trimanganese dinitride in No. 139, ε_[001] = -1.5%, uniaxial
functional: DFT (PBEsol)
remark: not the ground state
total magnetic moment per atom: 1.28 μB per atom

CdEu in No. 62
functional: r2SCAN meta-GGA
total magnetic moment per atom: 3.84 μB per atom

Pd3Co5 in Pmm2
functional: r2SCAN meta-GGA
total magnetic moment per atom: 1.33 μB per atom

Ag5Eu4Sr in No. 123
functional: r2SCAN meta-GGA
total magnetic moment per atom: 2.97 μB per atom

Al4Co2Cu in No. 12
functional: DFT (PBEsol)
total magnetic moment per atom: 0.10 μB per atom

Ni7Pt in No. 187, +2.4% biaxial strain parallel to (0001)
functional: r2SCAN meta-GGA
total magnetic moment per atom: 0.73 μB per atom

Se4VZn2 in No. 82
functional: HSE06 hybrid DFT
total magnetic moment per atom: 0.14 μB per atom

Co8Ru in No. 139
functional: r2SCAN meta-GGA
remark: doubtful: two programs disagree under PBEsol
total magnetic moment per atom: 1.84 μB per atom

CoCu5Pt in No. 8, +2% biaxial strain parallel to (001)
functional: vdW-DF-cx
total magnetic moment per atom: 0.24 μB per atom

MnLi2SiTe4 in I-42m
functional: DFT (PBEsol)
total magnetic moment per atom: 0.62 μB per atom

Ni2O5Pb3 in No. 65
functional: HSE06 hybrid DFT
total magnetic moment per atom: 0.00 μB per atom

Fe4Ni5 in No. 87
functional: DFT (PBEsol)
total magnetic moment per atom: 1.49 μB per atom

FeNi4Pd4 in No. 12, under biaxial strain of +2% in the (100) plane, other dimensions fixed
functional: DFT (PBEsol)
total magnetic moment per atom: 0.79 μB per atom

Fe5Pt2Rh in No. 139, +1% biaxial strain parallel to (001)
functional: DFT (PBEsol)
total magnetic moment per atom: 1.80 μB per atom

CoPt12Re3 in No. 123
functional: r2SCAN+rVV10
total magnetic moment per atom: 0.49 μB per atom

MnZn in No. 123
functional: vdW-DF-cx+SOC
remark: doubtful
total magnetic moment per atom: 1.39 μB per atom